Task: estimate the DFT (PBE) result for Ti3Co3GeSi2 (space group P-62m) (+1.6% biaxial strain in the (0001) plane).
Answer: ε_⊥ (normal to the (0001) plane) -1.553 %

Task: estimate the PBE+D3(BJ) result for WVSSe3 (space group P3m1, trigonal) (+1% biaxial strain in the (0001) plane).
Answer: ε_⊥ (normal to the (0001) plane) -0.360 %

Task: estimate the PBE+D3(BJ) result for Zn2PCl (space group P3m1, trigonal) (+2% biaxial strain in the (0001) plane).
Answer: ε_⊥ (normal to the (0001) plane) -1.142 %

Q: What does DFT (PBE) give for magnesium metasilicate (MgSiO3) (space group R3c, rhombohedral) (+1.2% biaxial strain in the (0001) plane)?
A: The ε_⊥ (normal to the (0001) plane) is -0.643 %.